Au(111) [Fm$\bar{3}$m]/C(111) [Fd$\bar{3}$m] junction | r²SCAN+rVV10 | shortest distance across 2.24 Å | interface dipole 0.137 eV
Ta(100) [Im$\bar{3}$m]/CdF$_{2}$(111) [Fm$\bar{3}$m], coincidence cell 3 | r²SCAN+rVV10 with HSE06 band edges (remark: this method failed a lab check: a barrier's change between two metals on one substrate) | electron barrier 0.228 eV | hole barrier 5.00 eV
film of Ag(001) on Ta-terminated tungsten carbide-structured TaN(10$\bar{1}$1) | r²SCAN+rVV10 | work of separation 2.86 J/m² | work of adhesion (at most twice the metal's surface energy) 2.59 J/m² | contact angle 0 degrees | spacing 2.34 Å
Fd-3m ZnFe2O4(100) on Fd-3m CoCr2O4(100) | r²SCAN+rVV10 | work of separation 5.02 J/m² | shortest distance across 1.94 Å | interface dipole 0.297 eV
ZnSiTeO6 in P312 | r²SCAN | density 5.71 g/cm³ | energy above competing phases 65 meV/atom | cohesive energy 4.61 eV/atom
LiCl(100) [Fm$\bar{3}$m]/Cd$_{2}$GeAs$_{4}$(101) [Pnma] junction, coincidence cell 2 | r²SCAN+rVV10 | work of separation 0.255 J/m² | shortest distance across 2.62 Å | interface dipole -0.834 eV
P3121 AlPO4(10-10) on P63mc AlN(11-20) | r²SCAN+rVV10 with HSE06 band edges | valence offset (film less substrate) -2.70 eV | conduction offset (film less substrate) -0.507 eV
Al(100) [Fm$\bar{3}$m]/SrMg$_{2}$Sb$_{2}$(10$\bar{1}$1) [P$\bar{3}$m1] junction | r²SCAN+rVV10 | shortest distance across 2.88 Å | interface dipole 0.840 eV
CaTa4N3 in R-3m | r²SCAN | density 12.52 g/cm³ | energy above competing phases 46 meV/atom | cohesive energy 7.14 eV/atom | states at Fermi level 0.33 per eV per atom
La$_{2}$Si$_{2}$O$_{7}$(011) [P2$_{1}$/c]/GdTaO$_{4}$(001) [P2/c] | r²SCAN+rVV10 with HSE06 band edges (remark: 4f levels left out) | valence offset (film less substrate) -0.273 eV | conduction offset (film less substrate) 1.07 eV
LiBr(100) [Fm$\bar{3}$m]/HfGeTe$_{4}$(010) [Cmc2$_{1}$] | r²SCAN+rVV10 with HSE06 band edges | valence offset (film less substrate) -2.19 eV | conduction offset (film less substrate) 3.29 eV
BaF$_{2}$(111) [Fm$\bar{3}$m]/CsCuO(010) [Cmcm], coincidence cell 4 | r²SCAN+rVV10 with HSE06 band edges | valence offset (film less substrate) -5.14 eV | conduction offset (film less substrate) 1.51 eV
CdS(100) [F$\bar{4}$3m]/YCuO$_{2}$(11$\bar{2}$0) [P6$_{3}$/mmc] junction | r²SCAN+rVV10 | work of separation 1.01 J/m² | shortest distance across 2.25 Å | interface dipole 1.35 eV
film of Ta(110) on LaAlO$_{3}$(11$\bar{2}$0) | r²SCAN+rVV10 | spacing 1.58 Å
ScAlO3 in P63/mmc | DD-RSH-CAM | computed band gap 7.58 eV
Ti3CN in R3m | r²SCAN+rVV10 (remark: the magnetic order is undecided) | largest atomic moment 0.13 μB | magnetisation 0.10 T | size of the spin polarisation at Fermi level 18 %
MgNb$_{2}$O$_{4}$ in Pnnm, No. 58 | GGA-PBEsol | net moment 0.00 μB per atom
Sn(100) [I4$_{1}$/amd]/BaZrO$_{3}$(110) [Pm$\bar{3}$m] junction | r²SCAN+rVV10 | shortest distance across 2.17 Å | interface dipole 0.917 eV
Ca3CdZrTi3O12 in P2 | r²SCAN | net moment 0.00 μB per atom
ZrO$_{2}$(101) [P4$_{2}$/nmc]/Bi$_{2}$Se$_{3}$(0001) [R$\bar{3}$m] | r²SCAN+rVV10 with HSE06 band edges | valence offset (film less substrate) -2.34 eV | conduction offset (film less substrate) 3.13 eV
MnO$_{2}$(110) [P4$_{2}$/mnm]/AgCoO$_{2}$(10$\bar{1}$0) [P6$_{3}$/mmc] junction | r²SCAN+rVV10 | work of separation 0.849 J/m² | shortest distance across 2.43 Å | interface dipole 2.04 eV
V$_{2}$CrFe in Fm$\bar{3}$m, No. 225 | r²SCAN | volume 12.7 Å³ per atom
Li$_{2}$S(110) [Fm$\bar{3}$m]/CsPbBr$_{3}$(010) [Pnma] | r²SCAN+rVV10 with HSE06 band edges | valence offset (film less substrate) -0.712 eV | conduction offset (film less substrate) 1.95 eV
Ti4C3N in R-3m, partner: MgO(001) | r²SCAN | work of adhesion to MgO(001) by r2SCAN 1.93 J/m² | wetting ratio with MgO(001) by r2SCAN 0.58 | energy of the interface with MgO(001) by r2SCAN 0.83 J/m²
film of a-La$_{0.6}$Si$_{0.4}$O$_{1.7}$ on 4H-SiC | r²SCAN with hybrid band edges (remark: a learned potential made the glass) | hole barrier 1.73 eV
Fm-3m CaF2(110) on Pm-3m K3OI(110) | r²SCAN+rVV10 | work of separation 0.351 J/m² | shortest distance across 2.58 Å | interface dipole 0.291 eV
MgO(100) [Fm$\bar{3}$m]/AlGaAs$_{2}$(100) [P$\bar{4}$m2] [zincblende (110)] | r²SCAN+rVV10 with HSE06 band edges | valence offset (film less substrate) -3.15 eV | conduction offset (film less substrate) 1.79 eV
TaSi$_{2}$(10$\bar{1}$0) [P6$_{4}$22]/ZnF$_{2}$(110) [P4$_{2}$/mnm] | r²SCAN+rVV10 with HSE06 band edges (remark: this method failed a lab check: a barrier's change between two metals on one substrate) | electron barrier 0.888 eV | hole barrier 5.27 eV
P63mc GaN(11-20) on Pmc21 InGaN2(010) [wurtzite (10-10)] | r²SCAN+rVV10 with HSE06 band edges | valence offset (film less substrate) -0.258 eV | conduction offset (film less substrate) 1.35 eV
Fm-3m LiCl(100) on P42/mbc PdSe(001) | r²SCAN+rVV10 with HSE06 band edges | valence offset (film less substrate) -2.86 eV | conduction offset (film less substrate) 4.13 eV
LiCl(100) [Fm$\bar{3}$m]/Ca$_{2}$ZnN$_{2}$(001) [I4/mmm], coincidence cell 2 | r²SCAN+rVV10 with HSE06 band edges | valence offset (film less substrate) -4.85 eV | conduction offset (film less substrate) 1.44 eV
ZnBe$_{3}$O$_{4}$ in I$\bar{4}$2m, No. 121 | r²SCAN | density 4.10 g/cm³ | energy above competing phases 83 meV/atom | cohesive energy 5.59 eV/atom